{"formula": "CH3OH adsorbed on Ru(0001) precovered with 0.6 cymene per nm²", "case": "1.59 nm² cell, cymene: p-cymene", "xc": "rev-vdW-DF2", "nearest-neighbour O_ads–Ru_surf distance [Å]": 2.28, "C-H bond length of the adsorbed species [Å]": 1.10, "C-O bond length of the adsorbed species [Å]": 1.45, "O-H bond length of the adsorbed species [Å]": 0.98}
{"formula": "4H-CSi", "sg": "#186", "case": "B_C-S_C associate, 0 charge state in 4H, slightly distorted from Cs to C1 symmetry", "xc": "PBEsol at r2SCAN's lattice", "interatomic distance d_B–Si from the defect B, averaged over 4 adjacent Si atoms [Å]": 1.903}
{"formula": "gaseous Ga(C9H16NO2)3 (C9H16NO2 has SMILES CCOCCN=C(C)C=C(C)[O-])", "case": "from the crystal with space group P21/c, 4 formula units per primitive cell", "xc": "rev-vdW-DF2", "total dipole moment μ_tot [D]": 2.87, "average length of the Ga–O bonds [Å]": 1.995, "average length of the Ga–N bonds [Å]": 2.079}
{"formula": "In-Ga-Zn oxide (amorphous, 1:1:2 metal atomic ratio)", "case": "Zn atom (bonded to 4 O; 3.08 Å from the defect) at interstitial H (charge +1; as a hydroxyl; nearest metals Ga at 2.4 Å, Zn at 2.5 Å, Ga at 2.7 Å, Zn at 2.8 Å and In at 2.9 Å)", "xc": "DFT-r2SCAN", "remark": "such values missed their lab check; a learned potential made the glass", "⁶⁷Zn quadrupole coupling C_Q (eQV_zz/h) [MHz]": 20.4, "electric field gradient asymmetry parameter": 0.72}
{"formula": "amorphous InGaZnO4 with 6.9 OH/nm²", "case": "band of the O-H stretch of weakly hydrogen-bonded OH bonded to Ga (one mode per cell) at the reacting site before the step O-H* + WF6 → O-WF5* + HF, 1.2 nm² per periodic cell", "xc": "DFT-PBEsol", "remark": "such values missed their lab check in r2SCAN+rVV10; one small patch, and a learned potential made the glass", "harmonic frequency [cm⁻¹]": 3478}
{"formula": "rutile O2Ti", "case": "Ni_Ti defect, charge -2, spin 1, about D2h symmetry, nucleus: Ni with 6 O at 2.04 to 2.05 Å, part of the defect and with the most spin", "xc": "DD-PBE0 on HSE06 geometries", "remark": "transition-metal guests' couplings missed their lab check; much of the isotropic part may be the PAW potential's error; the orbital term is left out, and may be large", "Fermi contact term for ⁶¹Ni [MHz]": 66.2}
{"formula": "the aqueous equilibrium [As(C2H4NO2)(OH)5]⁻ ⇌ [AsO3(C2H4NO2)]²⁻ + 2 H2O + H⁺", "case": "ligand, in any protonation state: glycinate", "xc": "ωB97M-V/SMD//B3LYP-D4 with no outer waters and a literature proton hydration energy", "remark": "this method missed its lab check; the method's mean absolute error on like measurements is 4.1 log units", "acidity constant pK_a at 25 °C": 7.9, "standard molar Gibbs energy of reaction at 25 °C [kJ mol⁻¹]": 45.4}
{"formula": "rhombohedral Bi3SbTe6", "sg": "#166", "case": "Ta_i defect, chemically ordered alloy", "xc": "r2SCAN+rVV10 with HSE06 band edges", "remark": "a charge may not be stable; a lower state may be missing; spin-orbit coupling matters here, and is left out; less sure for a partly filled d or f shell; this method missed its lab check", "(+3/+2) defect level above the top of the valence band [eV]": 0.41, "(+3/+2) defect level below the bottom of the conduction band [eV]": 0.29, "(+2/+1) defect level above the top of the valence band [eV]": 0.41, "(+2/+1) defect level below the bottom of the conduction band [eV]": 0.29}
{"formula": "wurtzite GaN with 16.7% Mg and 16.7% Hf on the cation sublattice", "case": "(0001) growth plane, 0% biaxial strain, disorder represented by a single quasi-random Ga32Mg8Hf8N48 supercell", "xc": "r2SCAN+rVV10", "remark": "not checked against measurements", "ε⊥^S (static, E ⊥ c)": 10.16, "ε∥(0) for E ∥ c at fixed strain": 12.33}
{"formula": "amorphous indium gallium oxide with an atomic In:Ga ratio of 2:1", "case": "O atom (bonded to 1 In and 2 Ga; 2.78 Å from the defect) at an O vacancy holding two H (charge +2; as one H on metal and a hydroxyl; the missing O was bonded to 2 In and 2 Ga; nearest metals Ga at 1.9 Å, In at 2.2 Å, In at 2.3 Å, Ga at 3.3 Å and Ga at 3.5 Å)", "xc": "DFT-r2SCAN", "remark": "such values missed their lab check; a learned potential made the glass", "¹⁷O NMR quadrupolar coupling parameter C_Q [MHz]": 5.24, "electric field gradient asymmetry parameter": 0.50}
{"formula": "amorphous In-Ga-Zn oxide (In:Ga:Zn = 3:1:1)", "case": "In atom (bonded to 6 O; 2.94 Å from the defect) at an O vacancy with one H 2.7 Å away (charge -1; as H on metal; the missing O was bonded to 2 In and 1 Ga; the metals nearest to the vacant site are In at 1.5 Å, Ga at 1.7 Å, In at 2.9 Å, Zn at 3.2 Å and In at 3.3 Å)", "xc": "DFT-r2SCAN", "remark": "such values missed their lab check, which had only other elements; a learned potential made the glass; metals trap two of the electrons, and in HSE06 such forms are almost never as stable as charge +1; includes a lasting rearrangement of the glass", "C_Q(¹¹⁵In) [MHz]": 178, "electric field gradient asymmetry parameter": 0.54}
{"formula": "gaseous ScCl2(SMe)", "case": "name: dichloro(methanethiolato)scandium", "xc": "G0W0@ωB97X-D3(BJ)//ωB97X-D3(BJ)", "remark": "not checked against measurements", "binding energy of the occupied level numbered 7 from the HOMO, degenerate sets counted once [eV]": 13.1, "binding energy of the occupied level numbered 8 from the HOMO, degenerate sets counted once [eV]": 15.4, "binding energy of the occupied level numbered 9 from the HOMO, degenerate sets counted once [eV]": 20.1, "binding energy of the occupied level numbered 10 from the HOMO, degenerate sets counted once [eV]": 24.2, "binding energy of the occupied level numbered 11 from the HOMO, degenerate sets counted once [eV]": 24.3}
{"formula": "hexagonal NTa", "sg": "#187", "case": "(10-10) cleavage through a layer of substitutional O on N sites, WC-type structure, 2.95 O per nm² or 1 per 4 primitive surface cells, neutral cell, cleaved between planes 1.70 Å apart, N-terminated on one side and Ta-terminated on the other", "xc": "PBEsol on rescaled r2SCAN geometries", "remark": "not checked against measurements; may be of another magnetic state; the clean faces are a reconstruction, which may need heat to form", "segregation energy per O atom from the bulk to the relaxed fracture surface (negative for an embrittler) [eV]": -2.46, "relative change in relaxed W_sep vs. the pure crystal [%]": -28.0, "relaxed work of separation W_sep (both surfaces combined) [J m⁻²]": 3.02}
{"formula": "gaseous SbOF", "case": "name: fluorooxoantimony", "xc": "binary-encounter-Bethe (BEB) theory on G0W0 levels//ωB97X-D3(BJ)", "remark": "not checked against measurements", "total electron impact ionisation cross-section at 100 eV [Å²]": 6.77, "total electron impact ionisation cross-section at 200 eV [Å²]": 5.66, "total electron impact ionisation cross-section at 500 eV [Å²]": 3.48, "total electron impact ionisation cross-section at 1000 eV [Å²]": 2.15}
{"formula": "amorphous SiO2 with 4.1 OH/nm²", "case": "reaction O-H* + O-Fe(iPr-amd)* → (O)2Fe* + HiPr-amd (later ligand exchange; following O-H* + Fe(iPr-amd)2 → O-Fe(iPr-amd)* + HiPr-amd; the grafted Fe is bonded to one O of the surface; iPr-amd = N,N'-diisopropylacetamidinato), in-plane supercell area 1.45 nm²", "xc": "HSE06-D3(BJ)//r2SCAN+rVV10", "remark": "not checked against measurements; may be largely strain; one patch of a glass that a learned potential made", "reaction energy ΔEr to the isolated products [eV]": 1.42, "reaction energy with products still adsorbed [eV]": -0.90, "desorption energy E_des (gaseous product) [eV]": 2.33}
{"formula": "wurtzite GaN", "sg": "#186", "case": "B_i defect, q = +1, w/o free-carrier scattering, directional avg.", "xc": "PBEsol (partly with r2SCAN force constants) + T-matrix and Boltzmann transport", "remark": "the same calculation in r2SCAN missed its lab check on dopants that give free carriers; the defect's scattering is probably a little low", "κL at 300 K with 1 × 10¹⁷ defects/cm³ [W m⁻¹ K⁻¹]": 224, "phonon thermal conductivity at 300 K and a defect density of 1 × 10¹⁸ cm⁻³ [W m⁻¹ K⁻¹]": 221, "κ_lat(300 K) at a defect concentration of 1×10¹⁹ cm⁻³ [W m⁻¹ K⁻¹]": 194, "300 K lattice thermal conductivity at a defect density of 1E20 cm-3 [W m⁻¹ K⁻¹]": 110, "lattice part of the thermal conductivity at 300 K with 1 × 10²¹ defects per cm³ [W m⁻¹ K⁻¹]": 41.6}